First-principles data

r2SCAN+rVV10 gives Ag_2 cluster on the hydroxylated (-111) surface of monoclinic HfO2 with 2.3 nm⁻² terminal OH and 2.3 nm⁻² bridging OH (most favorable lying-down configuration) a shortest Ag-Ag bond length in the cluster of 2.53 angstrom, a shortest bond length to surface O of 2.29 angstrom, a cluster net charge from Bader analysis of 0.05 e, a sum of the Hirshfeld spin moments of the cluster atoms of 0.0 μB and a binding energy of the cluster to the surface, relative to the free cluster in the same frozen geometry (positive if bound) of 1.80 eV.